Task: estimate the PBEsol result for SnHg2Se2Te (Immm).
Answer: mass density 8.829 g/cm^3, nearest-neighbor distance averaged over all atoms 2.878 Å, lattice parameter a 4.128 Å, b lattice parameter 5.987 Å, lattice constant c 12.26 Å and ⟨d<sub>NN</sub>⟩ (Hg site, 6-fold coordination) 2.938 Å